First-principles data

Within PET-OMat-S (machine-learned potential), PdSnSb2 (R3m) is found to have an elastic constant C44 of 5.19 GPa, a Poisson's ratio (Hill) of 0.431, a polycrystalline longitudinal elastic wave velocity v_l of 3.109 km s⁻¹, a polycrystalline shear wave velocity of 1.081 km s⁻¹ and a θ_D^el of 115.8 K. Within GGA-PBE, Sc5AlN6 (C2/m) (+1% biaxial strain in the (001) plane) is found to have a volume per atom of 11.2 Å3/atom. Within GGA-PBEsol, CoPtNi4Cu2 (P3m1) (at 5 GPa) is found to have a relative change in volume ΔV/V_0 of -2.199 %. Within r²SCAN, InGaAs2 (P3m1) is found to have a B_0 of 63 GPa. Within r²SCAN, Sr2MnGe2O8 (P4bm) is found to have a net spin moment of 0.23 μ_B/atom. Hf2Ti2CN3 (Pmm2) (+1.8% shear strain between [010] and [001]) was studied in GGA-PBE, where its avg. NN distance r_NN equals 2.185 Å, its distance from nitrogen to the closest atom in its first coordination shell equals 2.133 Å and its maximum first-shell bond length around nitrogen equals 2.292 Å. Within GGA-PBEsol, Mn6GaBi (P-6m2) is found to have a net spin moment of 1.36 μ_B/atom. Mg2HfPbO6 (Amm2) was studied in GW (G0W0 from PBE), where its computed VBM–CBM gap equals 1.90 eV.